Simulation summary

r2SCAN+rVV10 predicts that the band of the Ge-Cl stretch of Cl bonded to Ge (one mode per cell) at the reacting site before the step H* + Cl* → HCl(g) (at neighbouring atoms of two dimers in one row (Si-H and Ge-Cl)) on otherwise clean Si(001)-(2×1) surface (cell area 2.4 nm²) has a mean bond distance of the stretching bonds of 2.201 angstrom and a longitudinal interatomic force constant (Cartesian IFC) of the bond of 10.7 eV/Å².
GGA-PBEsol gives the band of the Hf-N stretch of NH2 bonded to Hf and N (mixed with the skeletal bend at NH bonded to Hf and N; one mode per cell) at the reacting site after the step O-HfCl3* + N2H4 → O-HfCl2(NHNH2)* + HCl (earlier: HfCl4 binds at O-H and loses Cl as HCl) on α-cristobalite SiO2(101) with 4.9 single silanols per nm² (1.6 nm² cell) (remark: the product may have lower forms) a mean bond distance of the stretching bonds of 2.272 angstrom.